| Formula | System | Method | Remark | ¹⁷O QCC (C_Q) [MHz] |
|---|---|---|---|---|
| a-InGaZnO4 obtained at a quenching rate of 3 K ps⁻¹ | O atom (bonded to 2 In and 1 Ga at 1.88 to 2.19 Å), defect-free, quenched sample 7 | HSE06 on r²SCAN geometries | such values missed their lab check; a learned potential made the glass; the sign means little, as η is near 1 | -5.52 |